Simulation summary

Si-site W at the symmetric tilt grain boundary with (114) boundary plane and [11̄0] tilt axis in C11b MoSi₂, one solute atom per 0.81 nm² by DFT (PBEsol) (remark: not checked against measurements; the fracture surfaces are metastable) => Rice-Wang embrittlement energy per solute atom, signed negative for embrittlers and positive for cohesion enhancers, solute not redistributed after cleavage 1.38 eV
pristine Mo(110), C atom (bonded to H and 2 C, and to Mo of the surface; C-C 1.44 to 1.45 Å, C-surface Mo 2.61 Å) of intact adsorbed NiCp2, coverage 0.89 per nm² by RPBE ΔSCF on r2SCAN+rVV10 geometries (remark: its lab check passed, but had no case like this; partly dissociated, with a bond stretched by over 18%; at best metastable, as a reacted form is lower) => C 1s core-level binding energy relative to E_F (calibrated against one experimental peak) 284.45 eV
initially bare Si(111), with adatoms and rest atoms (2×2), after adsorbing 2.0 HF per nm², 1.53 nm² cell by HSE06//r2SCAN+rVV10 (remark: a rebuilt layer, which a real surface needn't reach; r2SCAN+rVV10 missed its lab check on level shifts) => shift of the vacuum level from the unmodified surface, relative to the potential deep in the slab 0.34 eV
aqueous conversion of [Ce(C2H6O7P2)(OH)(H2O)5]⁺ (dodecahedral, singlet, ligand bound by 2 phosphoryl O, protonated at alcohol O and phosphoryl O ×2) to [Ce(C2H6O7P2)(OH)(H2O)4]⁺ (capped trigonal prismatic, singlet, ligand bound by 2 phosphoryl O, protonated at alcohol O and phosphoryl O ×2), balanced by liquid water; ligand, in any protonation state: 1-hydroxyethane-1,1-diphosphonate by PBE0-D3(BJ)/SMD//B3LYP-D4 with no outer waters (remark: not checked against measurements) => standard Gibbs energy change (ΔG°, 25 °C) 4.3 kJ mol⁻¹
α-cristobalite SiO₂(101) with a single-silanol surface concentration of 4.9 × 10¹⁴ cm⁻², reaction O-H* + AlH3(NEtMe2) → O-AlH2(NEtMe2)* + H2 (first ligand exchange), 1.63 nm² cell by r2SCAN+rVV10 => new Al-O bond length in the product 1.72 Å
hydroxylated bixbyite Y₂O₃(111) slab with 3.1 OH_br per nm² plus 2.1 adsorbed HCl per nm², 1.94 nm² cell by RPBE//r2SCAN+rVV10 (remark: a rebuilt layer, which a real surface needn't reach) => shift of the vacuum level from the unmodified surface, relative to the potential deep in the slab 0.29 eV
the reaction 1/2 [RuCl2(CO)3]2(g) + 5/3 Al(C2H5)3(g) → RuAl(s) + 2/3 AlCl3(g) + 5 C2H4(g) + 3 CO(g) + 5/2 H2(g) by CCSD(T) with measured sublimation enthalpies and rev-vdW-DF2's formation energy of the solid => reaction enthalpy at 298 K 2.54 eV
amorphous Si3N4 with 4.3 F and 4.3 NH per nm², etch step (*N)2SiF2 + ClF3(g) → (*N)SiF3 + *N(ClF2) (ClF3 breaking the Si-N back bond; once the site has reacted with 1 HF), at the Si that starts bonded to F at 1.58, F at 1.58, N at 1.72 and N at 1.74 Å, whose 1.72 Å bond breaks, 1.16 nm² cell by r2SCAN+rVV10 (remark: one patch of a glass that a learned potential made; one site of one small amorphous model; the surface is metastable, as it has a lower form) => Si-F distance at the transition state (a bond that the reaction forms) 2.50 Å, N-Cl distance at the transition state (a bond that the reaction forms) 3.11 Å, scissile F–Cl bond length in the transition structure 2.11 Å, scissile Si–N bond length in the transition structure 1.74 Å
gaseous CoCp(PF3), name: (cyclopentadienyl)(trifluorophosphine)cobalt by binary-encounter-Bethe (BEB) theory on G0W0 levels//ωB97X-D3(BJ) (remark: not checked against measurements) => total electron-impact ionization cross section Q_ion(8 eV) 0.0242 Å², total electron-impact ionization cross section Q_ion(10 eV) 0.612 Å², total electron-impact ionization cross section Q_ion(12 eV) 1.42 Å², total electron-impact ionization cross section Q_ion(15 eV) 3.05 Å², total electron-impact ionization cross section Q_ion(20 eV) 6.66 Å², total electron-impact ionization cross section Q_ion(30 eV) 13.0 Å²
wurtzite GaN, Ta at an interstitial site (Taᵢ), net spin 1 μB at charge +2 and 0 μB at charge +1, in a metastable form at charge +1 by hybrid DFT (HSE06) (remark: the same atoms are lower as another defect; a lower electronic state was found; such energies were too low in their lab check) => vertical absorption energy for exciting an electron from the defect at charge +1 to the conduction band 0.67 eV, E_em^vert (h⁺ capture, initial q = +1) 2.54 eV
additional C atom in a-Ta₂N, mean over cells, no tunneling by PBEsol + harmonic transition-state theory on rescaled r2SCAN geometries and vibrations (remark: not checked against measurements; a most stable site has a host atom moved to another place, and a lower one may have been missed; an unconverged hop may be higher; for H in metallic glasses such barriers are mostly above the measured ones; a learned potential made the glass; may be off by several orders of magnitude) => log10 diff. coeff. (m²/s) at 25 °C -51.4, log10 diff. coeff. (m²/s) at 100 °C -42.4, log10 diff. coeff. (m²/s) at 400 °C -26.4
bare Ge(100) slab with p(2×2) dimer buckling, surface Ge atom (bonded to 3 Ge, and to N of the adsorbate; 0.6 Å below the adsorbate-free surface's top heavy atom; one of 2 alike) beside intact adsorbed Zr(NMe2)4, coverage 0.78 per nm² by r2SCAN on r2SCAN+rVV10 geometries => net Bader charge of the germanium atom in the ground state 0.30 e, final-state Bader charge of Ge, including the core-hole charge 0.09 e
the aqueous cleavage of the Si-O bond of Si(CH3)2(OH)-OH (a cluster model of a low-k organosilicate) by acid hydrolysis with H3O⁺, 3 further explicit waters, etchant at 1 mol/L, associative path by PBE0-D3(BJ)/SMD//B3LYP-D4 (remark: this method missed its lab check; probably too high, as the hydronium must stay beside the bond) => Gibbs free energy of activation ΔG‡ at 25 °C for the greatest climb from the reactants or any previously reached minimum 78.4 kJ mol⁻¹, base-10 logarithm of the per-bond Eyring rate in s⁻¹ at 25 °C and an etchant concentration of 1 mol L⁻¹ -0.9
α-Al2O3 [R-3c], interstitial Ta, charge -1, spin 1, about C1 symmetry, nucleus: Al with 6 O at 1.82 to 1.98 Å, 5.03 Å from the atom with the most spin by PBEsol on HSE06 geometries (remark: this charge is never the stable one; the ground state is unsure) => ²⁷Al quadrupolar coupling constant -4.00 MHz, net unpaired spin inside the atomic Voronoi polyhedron 0.006 electrons
gaseous SiMe3(NHSiMe3), name: hexamethyldisilazane (HMDS) by binary-encounter-Bethe (BEB) theory on G0W0 levels//ωB97X-D3(BJ) (remark: not checked against measurements) => total electron-impact ionization cross section Q_ion(10 eV) 0.134 Å², total electron-impact ionization cross section Q_ion(12 eV) 0.917 Å², total electron-impact ionization cross section Q_ion(15 eV) 3.80 Å², total electron-impact ionization cross section Q_ion(20 eV) 10.8 Å², total electron-impact ionization cross section Q_ion(30 eV) 20.4 Å², total electron-impact ionization cross section Q_ion(50 eV) 27.6 Å²
shorted MIM capacitor with a monoclinic (P21/c) Hf₀.₅Zr₀.₅O₂(001) dielectric and Ir(110) electrodes, 8 cation planes thick, ordered alloy, clamped to the polar phase's lattice, twofold axis a along the polar phase's long axis, fcc Ir strained to fit the film, abrupt single-domain model by PBEsol on r2SCAN+rVV10 geometries (remark: the same calculation in HSE06 missed its lab check) => electron injection barrier (average of top and bottom contacts) 1.77 eV, average p-type Schottky barrier height of the two interfaces 2.05 eV
clean (001) surface of tetragonal, β-Mo₂N-structured W₂N, ordered monolayer of the amine C8H19N (R-NH2 → RNH2*, R = octyl), 3.64 molecules per nm², 2 per cell by rev-vdW-DF2 (remark: not checked against measurements; the uncoated surface has a lower, rebuilt form) => grafting energy per molecule from the vapour onto the ungrafted surface (favourable when negative) -1.99 eV, reaction energy per unit area relative to the uncoated surface and gas-phase molecules (negative = favorable) -7.3 eV/nm²
Si₂CN₄ [Aea2], Ta-on-C substitution (Ta_{C}) by hybrid DFT (HSE06) (remark: the carriers may be the host's own; a charge may not be stable; a further charge may be stable; this method missed its lab check) => lowest stable charge state -3 e
gas-phase oxidative addition Rh(hfac)(CO) + CH₃OH -> RhH(CH₃O)(hfac)(CO) (hfac = hexafluoroacetylacetonate), hfac: hexafluoroacetylacetonate by ωB97X-D3(BJ) => Hirshfeld charge at the Rh center of the product 0.47 e
Cu(CF3C(O)CC(CF3)O)(cod) adsorbed on Al/Cu-terminated θ-CuAl2(101), cod: 1,5-cyclooctadiene by r2SCAN+rVV10//rev-vdW-DF2 (remark: the same calculation in rev-vdW-DF2 missed its lab check; some starts fell apart, so it may be short-lived) => formation energy relative to Cu(s), CH₄(g), H₂O(g), HF(g) and H₂(g) 18.13 eV
reaction Ru(dmpd)2* + O* → Ru(dmpd)* + CH3C(CH2)CHC(CH3)CH2O* on Ru(10-11), dmpd: 2,4-dimethylpentadienyl by harmonic transition-state theory on r2SCAN+rVV10//rev-vdW-DF2 (remark: the same calculation in rev-vdW-DF2 missed its lab check on barriers; the path may rise further; a lower path, on which other bonds change too, may exist; only an estimate, as no saddle converged) => log10 of the forward rate constant in s⁻¹ at 200 °C, per site at unit coverages 6.8, log10 of the forward rate constant in s⁻¹ at 300 °C, per site at unit coverages 7.8, log10 of the forward rate constant in s⁻¹ at 400 °C, per site at unit coverages 8.5, log10 of the reverse reaction rate per site in s⁻¹ at unit coverages and 300 °C -18.0
In-Ga-Zn oxide (amorphous, 1:2:1 metal atomic ratio), O atom (bonded to 3 Ga; 2.70 Å from the defect) at an O vacancy (charge +2; the missing O was bonded to 1 In and 2 Ga; nearest metals Ga at 2.1 Å, Ga at 2.3 Å, In at 3.2 Å, In at 3.4 Å and Ga at 3.5 Å) by DFT (r2SCAN) (remark: such values missed their lab check; a learned potential made the glass; the structure isn't a minimum in HSE06; includes a lasting rearrangement of the glass; the sign means little, as η is near 1) => ¹⁷O quadrupolar coupling constant C_Q -4.52 MHz, η_Q 0.93
ZrSiO4 [I41/amd], P on O's site by hybrid DFT (HSE06) (remark: not checked against measurements) => most positive thermodynamically stable charge state 7 e, lowest stable charge state -1 e
zinc-blende GaP [F-43m], V migration by the interstitial mechanism, path: the lowest for long-range travel, charge 0 by DFT (r2SCAN) (remark: not checked against measurements) => E_m 0.89 eV, migration volume ΔV_m = ∂E_m/∂P 8.9 Å³, strain derivative of the migration barrier for biaxial strain in the (001) plane (tensile positive) -56 meV/%, smallest signed change in migration barrier per unit tensile strain over all orientations, uniaxial stress along [110] -44 meV/%, maximum strain derivative of the migration barrier over orientations, uniaxial stress along [110] (tensile strain positive) -11 meV/%